| formula | symmetry | functional | electronic density of states near the Fermi level (within about 0.2 eV) [states/eV per atom] | Fermi velocity averaged over the Fermi surface [10⁵ m/s] | shear modulus (VRH average) [GPa] | aggregate Young's modulus Y (VRH) [GPa] | c11 [GPa] | c12 [GPa] |
|---|---|---|---|---|---|---|---|---|
| TaNbW₂ | Fm3̄m, No. 225 | optB88-vdW | 0.700 | 6.929 | 80.23 | 217.0 | 378.7 | 177.7 |